DFT results

According to rev-vdW-DF2, adsorbed SiH<sub>2</sub>I on CoSi(100) (mixed Co/Si termination, CH<sub>2</sub>CHCH<sub>2</sub> precoverage 3.4 nm⁻²) (1.17 nm² of surface per periodic cell) (remark: the layer rearranges into a higher form than its reference, and a lower one may exist) has a d<sub>min</sub>(Si–Co), adsorbate Si to surface Co of 2.19 Å, a shortest adsorbate-surface Si-Si bond length of 2.63 Å, a d<sub>min</sub>(H–Co), adsorbate H to surface Co of 1.55 Å, a d<sub>min</sub>(I–Co), adsorbate I to surface Co of 2.71 Å, a longest Si-H bond length in the adsorbate of 1.79 Å and a d_Si–I of the adsorbed species of 2.67 Å.
At the rev-vdW-DF2 level, SiH<sub>3</sub>SiH<sub>2</sub>SiH<sub>2</sub> adsorbed on the CO-precovered Si-terminated CoSi<sub>2</sub>(111) surface (3.6 CO/nm²) (1.12 nm² of surface per periodic cell) shows a d<sub>min</sub>(Si–Co), adsorbate Si to surface Co of 2.27 Å, a shortest adsorbate-surface Si-Si bond length of 2.52 Å, a d<sub>min</sub>(H–Si), adsorbate H to surface Si of 1.76 Å, a longest Si-H bond length in the adsorbate of 1.64 Å and a largest Si-Si bond length inside the adsorbate of 2.37 Å.